Be2Ni2La (I4/mmm), (112) surface plane, spin-unpolarized
functional: DFT (r2SCAN)
work function: 3.16 eV

NaCl-type YbSe, (100) surface plane
functional: r²SCAN+rVV10
work function: 2.61 eV

Ti2CdN (P63/mmc), (10-12) surface
functional: DFT (r2SCAN)
work function: 3.58 eV

AlRu2Y2 (Cmmm), (010) surface plane
functional: DFT (r2SCAN)
work function: 4.13 eV

Ta2Os (I4/mmm), (110) surface
functional: DFT (r2SCAN)
work function: 4.60 eV

SrAl2 (Imma), (011) surface
functional: DFT (r2SCAN)
work function: 2.72 eV

In3Pt2 (P-3m1), (0001) surface plane
functional: DFT-PBE
work function: 4.06 eV

IrPtSi (Pnma), (210) surface
functional: DFT (r2SCAN)
work function: 5.07 eV

PtRa2 (Fm-3m), (111) surface plane
functional: r²SCAN+rVV10
work function: 2.50 eV

Cd2Pd11Sr2Ba2 (R-3m), (0001) surface plane
functional: DFT (r2SCAN)
work function: 1.63 eV

PtLaSr (Cmcm), (010) surface plane
functional: DFT-PBE
work function: 2.42 eV

MoNbTa (Fmm2), (010) surface plane
functional: DFT (r2SCAN)
work function: 4.73 eV

GaMg2 (I4/mmm), (100) surface plane
functional: DFT (r2SCAN)
work function: 3.83 eV

potarite (HgPd) (P4/mmm), (100) surface plane
functional: DFT (r2SCAN)
work function: 4.21 eV

Pa6Cs2As9 (P-31m), (0001) surface plane
functional: DFT-PBE
work function: 1.30 eV

YThN2 (R-3m), (10-14) surface
functional: DFT (r2SCAN)
work function: 1.95 eV

AuCa2N (Cmcm), (010) surface plane
functional: DFT-PBE
work function: 4.08 eV

IrBa2 (Fm-3m), (111) surface plane
functional: DFT-PBE
work function: 2.09 eV

IrBe2B2 (I4/mmm), (112) surface
functional: DFT-PBE
work function: 4.79 eV

GaTh2 (I4/mcm), (211) surface plane
functional: DFT-PBE
work function: 3.47 eV

SnNiZr half-Heusler, (100) surface plane, spin-unpolarized
functional: r²SCAN+rVV10
work function: 3.85 eV

Fe2TbSi2 (I4/mmm), (103) surface plane
functional: DFT (r2SCAN)
work function: 3.90 eV

HfGeSe (P4/nmm), (001) surface plane
functional: r²SCAN+rVV10
work function: 4.72 eV

V6C2N (P-31m), (11-22) surface plane
functional: DFT (r2SCAN)
work function: 3.81 eV

IrTi (Cmcm), (001) surface plane
functional: DFT-PBE
work function: 4.39 eV

Ir3Cr (Pm-3m), (111) surface plane
functional: DFT-PBE
work function: 5.24 eV

TaAs2 (C2/m), (20-1) surface plane
functional: r²SCAN+rVV10
work function: 5.16 eV

CsCl-type AuMg, (211) surface plane
functional: DFT (r2SCAN)
work function: 3.95 eV

ThLaB2C2 (P2/m), (011) surface plane
functional: DFT (r2SCAN)
work function: 2.41 eV

WC-type ZrTe, (11-22) surface plane
functional: r²SCAN+rVV10
work function: 3.45 eV

Pt3K2 (P-3m1), (0001) surface plane
functional: r²SCAN+rVV10
work function: 2.26 eV

β-ZrSi (Cmcm), (131) surface plane
functional: r²SCAN+rVV10
work function: 3.48 eV